{"compound": "K3AlF6", "space_group": "Fm-3m", "system": "started as Immm", "method": "DFT (LDA)", "relative energy vs. the Fm-3m polymorph [meV atom⁻¹]": 0.01}
{"compound": "AuPF6", "space_group": "C2/c", "method": "SevenNet-0 (machine-learned potential)", "remark": "doubtful: it relaxed to a cell whose proportions differ from the given one's by over 8%", "relative energy vs. the Fm-3m polymorph [meV atom⁻¹]": -77.80}